DFT results

Crystal; System; Functional; Remark; Result
amorphous In-Ga-Zn-O (In:Ga:Zn = 2:1:2); O atom (neighbours Ga at 1.87 Å (which has 4 O), Ga at 1.97 Å (4 O), Zn at 2.05 Å (6 O), Zn at 2.06 Å (4 O)), melt-quench model no. 3, without defects, 1 eV smearing, energy calibration from the experimental ZnO peak position; LAK with a full core hole on r2SCAN geometries; "such values missed their lab check; a learned potential made the glass"; "onset of the O K-edge absorption (where the cross-section reaches 0.25 Mb) 533.24 eV; centroid of the O K-edge absorption (over 528 to 548 eV) 538.66 eV; peak energy of the O K-edge absorption (1st of 3 peaks) 535.4 eV; peak energy of the O K-edge absorption (2nd of 3 peaks) 538.9 eV; peak energy of the O K-edge absorption (3rd of 3 peaks) 546.1 eV"
amorphous InGaZnO4 of low density (4.75 g/cm³); "O atom (of a hydroxyl; neighbours Ga at 1.92 Å (which has 4 O), In at 2.15 Å (5 O); H at 0.973 Å; 0.97 Å from the defect) at interstitial H (charge +1; as a hydroxyl; nearest metals Ga at 2.6 Å, In at 2.8 Å, Ga at 2.9 Å, Zn at 3.0 Å and Zn at 3.4 Å), 1 eV broadening, energy scale calibrated to ZnO's measured peak"; r2SCAN with half a core hole; "such values missed their lab check; a learned potential made the glass"; "onset of the O K-edge absorption (where the cross-section reaches 0.25 Mb) 534.08 eV; centroid of the O K-edge absorption (over 528 to 548 eV) 540.02 eV; peak energy of the O K-edge absorption (1st of 2 peaks) 538.7 eV; peak energy of the O K-edge absorption (2nd of 2 peaks) 544.5 eV"
a-InZnO (In:Zn = 1:1); "O atom (of a hydroxyl; neighbours Zn at 2.04 Å (which has 4 O), In at 2.21 Å (6 O), In at 2.25 Å (6 O); H at 1.008 Å; 1.01 Å from the defect) at interstitial H (charge +1; as a hydroxyl; nearest metals In at 2.3 Å, Zn at 2.5 Å, In at 2.6 Å, In at 2.6 Å and In at 2.9 Å), convolved with a 1 eV broadening function, energies calibrated on the observed peak of ZnO"; r2SCAN with half a core hole; "such values missed their lab check; a learned potential made the glass"; "onset of the O K-edge absorption (where the cross-section reaches 0.25 Mb) 533.18 eV; centroid of the O K-edge absorption (over 528 to 548 eV) 539.72 eV; peak energy of the O K-edge absorption (1st of 2 peaks) 534.9 eV; peak energy of the O K-edge absorption (2nd of 2 peaks) 540.2 eV"
amorphous In-Ga-Zn-O (In:Ga:Zn = 3:1:2); O atom (neighbours Zn at 1.89 Å (which has 4 O), In at 2.06 Å (6 O), In at 2.11 Å (5 O)), melt-quench model no. 1, without defects, 1 eV smearing, energy calibration from the experimental ZnO peak position; r2SCAN with half a core hole; "such values missed their lab check; a learned potential made the glass"; "onset of the O K-edge absorption (where the cross-section reaches 0.25 Mb) 531.05 eV; centroid of the O K-edge absorption (over 528 to 548 eV) 538.72 eV; peak energy of the O K-edge absorption (1st of 2 peaks) 533.8 eV; peak energy of the O K-edge absorption (2nd of 2 peaks) 537.5 eV"
a-InGaO (In:Ga = 1:1); "O atom (neighbours Ga at 1.81 Å (which has 4 O), Ga at 1.83 Å (4 O), In at 2.19 Å (6 O); 1.63 Å from the defect) at an O vacancy (charge +2; the missing O was bonded to 1 In and 3 Ga; nearest metals In at 2.0 Å, Ga at 2.3 Å, Ga at 2.5 Å, Ga at 2.6 Å and Ga at 2.9 Å), convolved with a 1 eV broadening function, energies calibrated on the observed peak of ZnO"; r2SCAN with a full core hole; "such values missed their lab check; a learned potential made the glass"; "onset of the O K-edge absorption (where the cross-section reaches 0.25 Mb) 532.24 eV; centroid of the O K-edge absorption (over 528 to 548 eV) 539.25 eV; peak energy of the O K-edge absorption (1st of 6 peaks) 533.8 eV; peak energy of the O K-edge absorption (2nd of 6 peaks) 535.1 eV; peak energy of the O K-edge absorption (3rd of 6 peaks) 537.1 eV; peak energy of the O K-edge absorption (4th of 6 peaks) 541.4 eV"
amorphous In-Zn oxide (In:Zn = 1:3); "O atom (neighbours Zn at 1.87 Å (which has 3 O), Zn at 2.06 Å (5 O), In at 2.09 Å (5 O), Zn at 2.13 Å (5 O); 2.45 Å from the defect) at an O vacancy (charge +2; the missing O was bonded to 1 In and 3 Zn; nearest metals Zn at 2.0 Å, Zn at 2.3 Å, In at 2.6 Å, Zn at 2.7 Å and Zn at 3.3 Å), 1 eV broadening, energy scale calibrated to ZnO's measured peak"; r2SCAN with half a core hole; "such values missed their lab check; a learned potential made the glass"; "onset of the O K-edge absorption (where the cross-section reaches 0.25 Mb) 531.40 eV; centroid of the O K-edge absorption (over 528 to 548 eV) 538.90 eV; peak energy of the O K-edge absorption (1st of 3 peaks) 533.8 eV; peak energy of the O K-edge absorption (2nd of 3 peaks) 541.5 eV; peak energy of the O K-edge absorption (3rd of 3 peaks) 545.8 eV"
amorphous In2O3; O atom (neighbours In at 2.04 Å (which has 4 O), In at 2.09 Å (5 O), In at 2.14 Å (4 O)), melt-quench model no. 3, without defects, 1 eV smearing, energy calibration from the experimental ZnO peak position; r2SCAN with a full core hole; "such values missed their lab check; a learned potential made the glass"; "onset of the O K-edge absorption (where the cross-section reaches 0.25 Mb) 531.11 eV; centroid of the O K-edge absorption (over 528 to 548 eV) 537.94 eV; peak energy of the O K-edge absorption (1st of 4 peaks) 532.6 eV; peak energy of the O K-edge absorption (2nd of 4 peaks) 536.4 eV; peak energy of the O K-edge absorption (3rd of 4 peaks) 539.2 eV; peak energy of the O K-edge absorption (4th of 4 peaks) 544.8 eV"
amorphous In-Ga-Zn oxide (In:Ga:Zn = 1:1:4); O atom (neighbours Ga at 1.86 Å (which has 4 O), Zn at 1.90 Å (4 O), Zn at 1.96 Å (4 O), Zn at 2.09 Å (5 O)), defect-free, quenched sample 1, 1 eV broadening, energy scale calibrated to ZnO's measured peak; r2SCAN with a full core hole; "such values missed their lab check; a learned potential made the glass"; "onset of the O K-edge absorption (where the cross-section reaches 0.25 Mb) 532.98 eV; centroid of the O K-edge absorption (over 528 to 548 eV) 538.85 eV; peak energy of the O K-edge absorption (1st of 3 peaks) 536.5 eV; peak energy of the O K-edge absorption (2nd of 3 peaks) 538.1 eV; peak energy of the O K-edge absorption (3rd of 3 peaks) 543.2 eV"
amorphous In-Ga-Zn-O (In:Ga:Zn = 10:1:1); O atom (neighbours Ga at 1.87 Å (which has 4 O), In at 2.11 Å (5 O), In at 2.22 Å (5 O)), melt-quench model no. 1, without defects, 1 eV smearing, energy calibration from the experimental ZnO peak position; r2SCAN with half a core hole; "such values missed their lab check; a learned potential made the glass"; "onset of the O K-edge absorption (where the cross-section reaches 0.25 Mb) 531.55 eV; centroid of the O K-edge absorption (over 528 to 548 eV) 538.31 eV; peak energy of the O K-edge absorption (1st of 3 peaks) 533.2 eV; peak energy of the O K-edge absorption (2nd of 3 peaks) 535.3 eV; peak energy of the O K-edge absorption (3rd of 3 peaks) 541.0 eV"
a-InGaO (In:Ga = 3:1); "O atom (of a hydroxyl; neighbours Ga at 2.12 Å (which has 5 O), In at 2.23 Å (5 O), In at 2.25 Å (5 O); H at 0.989 Å; 0.99 Å from the defect) at interstitial H (charge +1; as a hydroxyl; nearest metals In at 2.4 Å, Ga at 2.6 Å, In at 2.7 Å, In at 2.9 Å and Ga at 3.2 Å), convolved with a 1 eV broadening function, energies calibrated on the observed peak of ZnO"; LAK with a full core hole on r2SCAN geometries; "such values missed their lab check; a learned potential made the glass"; "onset of the O K-edge absorption (where the cross-section reaches 0.25 Mb) 533.69 eV; centroid of the O K-edge absorption (over 528 to 548 eV) 539.12 eV; peak energy of the O K-edge absorption (1st of 2 peaks) 537.6 eV; peak energy of the O K-edge absorption (2nd of 2 peaks) 539.7 eV"
amorphous In-Ga-Zn-O (In:Ga:Zn = 5:1:6); O atom (neighbours Zn at 1.96 Å (which has 4 O), Zn at 2.06 Å (5 O), Zn at 2.10 Å (5 O), In at 2.15 Å (6 O)), melt-quench model no. 1, without defects, 1 eV smearing, energy calibration from the experimental ZnO peak position; r2SCAN with half a core hole; "such values missed their lab check; a learned potential made the glass"; "onset of the O K-edge absorption (where the cross-section reaches 0.25 Mb) 531.41 eV; centroid of the O K-edge absorption (over 528 to 548 eV) 538.72 eV; peak energy of the O K-edge absorption (1st of 3 peaks) 533.2 eV; peak energy of the O K-edge absorption (2nd of 3 peaks) 539.4 eV; peak energy of the O K-edge absorption (3rd of 3 peaks) 545.8 eV"
amorphous In-Ga-Zn-O (In:Ga:Zn = 4:1:1); "O atom (of a hydroxyl; neighbours In at 2.12 Å (which has 6 O), In at 2.20 Å (6 O), In at 2.38 Å (6 O); H at 0.984 Å; 0.98 Å from the defect) at interstitial H (charge +1; as a hydroxyl; nearest metals In at 2.7 Å, In at 2.7 Å, In at 2.8 Å, In at 3.0 Å and In at 3.1 Å), convolved with a 1 eV broadening function, energies calibrated on the observed peak of ZnO"; LAK with a full core hole on r2SCAN geometries; "such values missed their lab check; a learned potential made the glass; the structure isn't a minimum in HSE06; includes a lasting rearrangement of the glass"; "onset of the O K-edge absorption (where the cross-section reaches 0.25 Mb) 533.34 eV; centroid of the O K-edge absorption (over 528 to 548 eV) 539.54 eV; peak energy of the O K-edge absorption (1st of 2 peaks) 537.2 eV; peak energy of the O K-edge absorption (2nd of 2 peaks) 545.2 eV"
amorphous In-Ga-Zn-O (In:Ga:Zn = 5:1:3); "O atom (neighbours In at 2.07 Å (which has 5 O), In at 2.09 Å (6 O), In at 2.20 Å (6 O); 3.6 Å from the defect) at an O vacancy (charge 0; the missing O was bonded to 2 In, 1 Ga and 1 Zn; nearest metals In at 1.6 Å, In at 2.0 Å, Zn at 2.5 Å, Ga at 2.8 Å and Zn at 3.6 Å), convolved with a 1 eV broadening function, energies calibrated on the observed peak of ZnO"; r2SCAN with a full core hole; "such values missed their lab check; a learned potential made the glass"; "onset of the O K-edge absorption (where the cross-section reaches 0.25 Mb) 531.30 eV; centroid of the O K-edge absorption (over 528 to 548 eV) 537.97 eV; peak energy of the O K-edge absorption (1st of 3 peaks) 533.4 eV; peak energy of the O K-edge absorption (2nd of 3 peaks) 537.5 eV; peak energy of the O K-edge absorption (3rd of 3 peaks) 545.7 eV"
amorphous In-Ga-Zn-O (In:Ga:Zn = 1:3:2); "O atom (neighbours Ga at 1.93 Å (which has 4 O), Ga at 1.96 Å (3 O), Ga at 2.01 Å (4 O), In at 2.41 Å (5 O); 2.36 Å from the defect) at an O vacancy (charge 0; the missing O was bonded to 3 Ga; nearest metals Ga at 1.4 Å, Ga at 1.7 Å, Ga at 2.1 Å, Ga at 3.5 Å and Ga at 3.5 Å), convolved with a 1 eV broadening function, energies calibrated on the observed peak of ZnO"; r2SCAN with half a core hole; "such values missed their lab check; a learned potential made the glass"; "onset of the O K-edge absorption (where the cross-section reaches 0.25 Mb) 532.56 eV; centroid of the O K-edge absorption (over 528 to 548 eV) 538.70 eV; peak energy of the O K-edge absorption (1st of 4 peaks) 534.0 eV; peak energy of the O K-edge absorption (2nd of 4 peaks) 536.2 eV; peak energy of the O K-edge absorption (3rd of 4 peaks) 538.6 eV; peak energy of the O K-edge absorption (4th of 4 peaks) 547.3 eV"
amorphous In-Ga-Zn oxide (In:Ga:Zn = 3:1:1); O atom (neighbours Ga at 1.99 Å (which has 5 O), In at 2.11 Å (6 O), In at 2.15 Å (6 O), In at 2.24 Å (6 O)), defect-free, quenched sample 4, 1 eV broadening, energy scale calibrated to ZnO's measured peak; r2SCAN with half a core hole; "such values missed their lab check; a learned potential made the glass"; "onset of the O K-edge absorption (where the cross-section reaches 0.25 Mb) 532.34 eV; centroid of the O K-edge absorption (over 528 to 548 eV) 538.75 eV; peak energy of the O K-edge absorption (1st of 2 peaks) 534.5 eV; peak energy of the O K-edge absorption (2nd of 2 peaks) 539.7 eV"
amorphous In-Ga-Zn-O (In:Ga:Zn = 4:2:3); O atom (neighbours Zn at 1.95 Å (which has 4 O), Ga at 1.99 Å (5 O), In at 2.10 Å (5 O)), melt-quench model no. 2, without defects, 1 eV smearing, energy calibration from the experimental ZnO peak position; r2SCAN with a full core hole; "such values missed their lab check; a learned potential made the glass"; "onset of the O K-edge absorption (where the cross-section reaches 0.25 Mb) 531.18 eV; centroid of the O K-edge absorption (over 528 to 548 eV) 538.30 eV; peak energy of the O K-edge absorption (1st of 4 peaks) 536.6 eV; peak energy of the O K-edge absorption (2nd of 4 peaks) 539.0 eV; peak energy of the O K-edge absorption (3rd of 4 peaks) 543.6 eV; peak energy of the O K-edge absorption (4th of 4 peaks) 546.7 eV"
amorphous In-Ga-Zn-O (In:Ga:Zn = 2:2:1); "O atom (of a hydroxyl; neighbours Zn at 1.99 Å (which has 4 O), In at 2.16 Å (6 O), In at 2.51 Å (6 O); H at 0.971 Å; 0.97 Å from the defect) at interstitial H (charge +1; as a hydroxyl; nearest metals Zn at 2.3 Å, In at 2.5 Å, Zn at 2.6 Å, In at 2.6 Å and In at 2.8 Å), convolved with a 1 eV broadening function, energies calibrated on the observed peak of ZnO"; LAK with a full core hole on r2SCAN geometries; "such values missed their lab check; a learned potential made the glass"; "onset of the O K-edge absorption (where the cross-section reaches 0.25 Mb) 533.72 eV; centroid of the O K-edge absorption (over 528 to 548 eV) 539.14 eV; peak energy of the O K-edge absorption (1st of 2 peaks) 535.8 eV; peak energy of the O K-edge absorption (2nd of 2 peaks) 539.0 eV"
amorphous In-Ga-Zn oxide (In:Ga:Zn = 1:1:2); O atom (neighbours Ga at 1.88 Å (which has 4 O), In at 2.06 Å (5 O), In at 2.19 Å (6 O)), defect-free, quenched sample 2, 1 eV broadening, energy scale calibrated to ZnO's measured peak; r2SCAN with half a core hole; "such values missed their lab check; a learned potential made the glass"; "onset of the O K-edge absorption (where the cross-section reaches 0.25 Mb) 531.89 eV; centroid of the O K-edge absorption (over 528 to 548 eV) 538.33 eV; peak energy of the O K-edge absorption (1st of 2 peaks) 534.1 eV; peak energy of the O K-edge absorption (2nd of 2 peaks) 536.9 eV"
amorphous Ga2O3; mean spectrum of 32 random O atoms, 1 eV-broadened spectrum of the pristine material, energy-calibrated to the exp. ZnO peak; r2SCAN with half a core hole; "such values missed their lab check; a learned potential made the glass"; "onset of the O K-edge absorption (where the cross-section reaches 0.25 Mb) 532.93 eV; centroid of the O K-edge absorption (over 528 to 548 eV) 539.45 eV; peak energy of the O K-edge absorption (1st of 2 peaks) 535.0 eV; peak energy of the O K-edge absorption (2nd of 2 peaks) 538.7 eV"
amorphous In-Ga-Zn oxide (In:Ga:Zn = 1:3:6); "O atom (neighbours Zn at 1.91 Å (which has 3 O), Zn at 1.96 Å (5 O), In at 2.08 Å (4 O); 2.77 Å from the defect) at an O vacancy (charge 0; the missing O was bonded to 1 In, 1 Ga and 2 Zn; nearest metals Ga at 1.7 Å, Zn at 1.7 Å, Zn at 1.9 Å, In at 2.8 Å and Ga at 3.5 Å), 1 eV broadening, energy scale calibrated to ZnO's measured peak"; r2SCAN with half a core hole; "such values missed their lab check; a learned potential made the glass"; "onset of the O K-edge absorption (where the cross-section reaches 0.25 Mb) 530.58 eV; centroid of the O K-edge absorption (over 528 to 548 eV) 538.50 eV; peak energy of the O K-edge absorption (1st of 3 peaks) 536.4 eV; peak energy of the O K-edge absorption (2nd of 3 peaks) 541.1 eV; peak energy of the O K-edge absorption (3rd of 3 peaks) 545.3 eV"
amorphous In-Ga-Zn oxide (In:Ga:Zn = 1:2:1); O atom (neighbours Ga at 1.77 Å (which has 4 O), Zn at 2.01 Å (5 O), In at 2.06 Å (6 O)), defect-free, quenched sample 4, 1 eV broadening, energy scale calibrated to ZnO's measured peak; r2SCAN with half a core hole; "such values missed their lab check; a learned potential made the glass"; "onset of the O K-edge absorption (where the cross-section reaches 0.25 Mb) 532.24 eV; centroid of the O K-edge absorption (over 528 to 548 eV) 538.95 eV; peak energy of the O K-edge absorption (1st of 4 peaks) 535.0 eV; peak energy of the O K-edge absorption (2nd of 4 peaks) 539.2 eV; peak energy of the O K-edge absorption (3rd of 4 peaks) 542.3 eV; peak energy of the O K-edge absorption (4th of 4 peaks) 544.9 eV"